Simulation summary

| compound | symmetry | system | theory | remark | result |
|---|---|---|---|---|---|
| half-Heusler NiSbSc | F-43m | - | evGW0 from r²SCAN | - | Eg^dir (evGW₀) 1.68 eV |
| Al7MgMo8O24 | P1 | - | r²SCAN+U | - | density 4.71 g/cm³; formation energy with respect to competing phases 111 meV per atom |
| Co24OsPt23 | Cm | - | DFT (r2SCAN) | - | highest magnetic moment on any atom 2.22 Bohr magnetons; spontaneous magnetization 1.04 T; magnitude of the spin polarization at the Fermi level 34 %; lowest energy among non-FM spin configurations, referenced to FM 20 meV per magnetic atom |
| FeMnRh2 | Fm-3m | - | DFT (r2SCAN) | - | heat of formation -0.36 eV atom⁻¹ |
| Al16Hf6Pd5Ru2 | I4/mmm | N in an interstitial position (N_{i}) | DFT (r2SCAN) | - | N–host binding energy for a single guest atom 4.21 eV; relaxation volume of one N interstitial -2.8 Å3; ΔM_tot of the cell on adding one N atom 0.00 Bohr magnetons |
| As9BFeGa7O36 | P1 | - | r²SCAN+U | - | heat of formation -1.73 eV atom⁻¹ |
| InAlTe2 | I4/mcm | (310) surface | r²SCAN+rVV10 | - | surface energy γ 0.34 J m-2 |
| NaYOs3Si3 | P4/nmm | - | DFT (r2SCAN) | - | flatness of the minimum-surface-energy crystal shape 2.3; surface area fraction of the dominant form on the equilibrium crystal shape 48 %; mean specific surface energy of the Wulff polyhedron 1.30 J m-2; energy of formation for a particle 5 nanometres in size -0.184 eV atom⁻¹; ECS sphericity 0.82 |
| HT-GePtTi | - | - | DFT (r2SCAN) | - | heat of formation -0.84 eV atom⁻¹ |
| Fe3SnGe | R-3m | - | DFT (r2SCAN) | - | bulk modulus B0 96 GPa |
| CsGa2Sb2Zr4 | Cmmm | - | DFT (r2SCAN) | - | bulk modulus B0 63 GPa |
| Co8O32S7W | Cmm2 | - | r²SCAN+U | - | heat of formation -1.59 eV atom⁻¹ |
| AlGaN2(102) slab | I-42d | - | DFT (r2SCAN) | - | surface energy γ 2.28 J m-2 |
| Cs4Li3MgSbTe3(001) slab | P21/m | - | r²SCAN+rVV10 | - | electron affinity (semilocal DFT) 0.22 eV; depth of the valence band maximum below the vacuum level in semilocal DFT 1.77 eV |
| CrMg2N4Zn | I-42m | Li-on-Mg substitution (LiMg) | the study of a defect (r²SCAN+rVV10, against HSE06's band edges, with one trapped carrier's self-interaction removed) | - | E_form (mid-gap Fermi level, growth conditions favoring the defect) 1.48 eV |
| MoO7Sc3 | C2221 | - | r²SCAN+U | the magnetic order is undecided | highest magnetic moment on any atom 0.51 Bohr magnetons; spontaneous magnetization 0.09 T; lowest energy among non-FM spin configurations, referenced to FM 0.0 meV per magnetic atom |